DFT results

GGA-PBE predicts that C4 Ir4 Sr1 Y1 (space group F222, no. 22) (remark: doubtful: it includes the strain energy of another functional's geometry) has a formation energy from the elements of 0.11 eV/atom.

GGA-PBE gives Hf2 Nb1 Si4 V1 (space group Pmmm, no. 47) an atomic volume of 16.0 Å^3/atom.

MACE-MPA-0 (machine-learned potential) gives Al3 Co1 (space group Imm2, no. 44) a Hill shear modulus of 33.08 GPa, an E_Hill of 90.37 GPa, a Poisson's ratio (Voigt–Reuss–Hill average) of 0.366, a speed of sound (longitudinal, polycrystalline) of 6.093 km/s, an aggregate shear-wave velocity V_S of 2.801 km/s and a θ_D from the mean sound velocity of 392.0 K.

r2SCAN+rVV10 gives In1 Ni1 Sn2 (space group P6̄m2, no. 187) (at the lattice parameters of AuInSn₂) (remark: doubtful) a density of states N(E) averaged over approximately E_F ± 0.2 eV of 0.682 states/eV per atom.